Computed values

According to vdW-DF-C09, a 2D form of GaTeSiAs in No. 156 (4 monolayers) (remark: doubtful) has a conduction band minimum below the vacuum level of 4.96 eV. According to hybrid DFT (HSE06), Y$_{2}$SnC in No. 194 (remark: doubtful: it includes the strain energy of another functional's geometry) has an E$_{form}$ of -0.68 eV per atom. According to DFT (LDA), a C54 titanium digermanide(010) slab (t$_{film}$ = 10.7 Å) has a density of electronic states g(E) within roughly 0.2 eV on either side of the Fermi level of 0.510 states/eV per atom. At the DFT (r2SCAN) level, Hf$_{6}$Ti$_{6}$AlIn$_{3}$ in No. 42 shows a crystallographic density D$_{x}$ of 9.139 g cm⁻³, a mean nearest-neighbour distance of 2.906 Å, an a of 9.813 Å, a length of lattice vector b of 11.78 Å, a lattice parameter c of 10.87 Å and an average distance between Al and its 12 nearest neighbours of 2.993 Å.